DFT results

AgYScAl in F-43m by GGA-PBEsol → bulk modulus 78 GPa
nickel diantimonide (NiSb$_2$) in Fm-3m by optB88-vdW → bulk modulus 84 GPa